First-principles data

compound, symmetry, case, theory, surface energy γ [J/m²]
Ca₅Au₂Pb₄ intermetallic, Pbam, (110) surface plane, r²SCAN, 0.70
Er3CoI3, P21/m, "(201) surface, no spin", r2SCAN+rVV10, 0.29
Zr₂Sn intermetallic, Pnma, (013) surface plane, r²SCAN, 1.53
Cs₂P₂S₆(101) surface, Immm, -, r²SCAN, 0.09
Sr₂InPaO₆ (strontium indium protactinium oxide), P2₁/c, (110) surface plane, r²SCAN, 1.09
CuInTe₂ (copper indium telluride), P2₁2₁2₁, (100) surface plane, r2SCAN+rVV10, 0.33
La8PdTa7O31F, P1, (01-1) surface, r²SCAN, 1.22
Ir3Cu3Ga8, Pm-3m, (321) surface, r²SCAN, 0.82
LiMg₃Cu₄Sb₄ (lithium magnesium copper antimonide), P-43m, (221) surface plane, r²SCAN, 1.04
ZrZnAl₂ intermetallic, P4/mmm, (100) surface plane, r²SCAN, 1.81
SnWO₄ (tin tungsten oxide), P2₁3, (100) surface plane, GGA-PBEsol, 0.27
Rb2Cu2ThS4, C2/m, (20-1) surface, r²SCAN, 0.31
Y3ZrPt12, P4/mmm, (113) surface, r²SCAN, 1.90
Zr₄V₂W₃Re₃ intermetallic, R-3m, (11-26) surface plane, r²SCAN, 3.03
Ta4PtZn2, P6/mmm, (21-31) surface, r²SCAN, 2.49
CsYSe₂ (cesium yttrium selenide), R-3m, (10-17) surface plane, r2SCAN+rVV10, 0.48